When rhombohedral Ba₃IrNaO₆ (R3̄c) is calculated with r2SCAN, the V_zz at the Ir nucleus is 23.5 ×10²¹ V/m², the quadrupole asymmetry parameter for iridium is 0.15, the absolute value of the nuclear quadrupole coupling constant of iridium is 464 MHz and the highest Ir NQR frequency is 233 MHz.
When Cu2AuZn (P4/mmm) is calculated with r2SCAN, the V_zz at the Au nucleus is -6.76 ×10²¹ V/m² and the quadrupole asymmetry parameter for gold is 0.00.
We ran HSE06+SOC on monoclinic InS₆Sb₃ (P2₁/m) and found that its 900 K undoped thermopower along the axis of third-highest σ is 217 μV/K.
When monoclinic Co₃FeMgO₈ (C2/m) is calculated with r2SCAN+U, the Co 3d orbital occupancy per atom is 7.0, the DOS-weighted average of E − E_VBM over occupied Co 3d states is -3.12 eV, the Fe 3d orbital occupancy per atom is 5.6, the DOS-weighted average of E − E_VBM over occupied Fe 3d states is -5.86 eV, the O 2p orbital occupancy per atom is 5.0 and the DOS-weighted average of E − E_VBM over occupied O 2p states is -3.14 eV.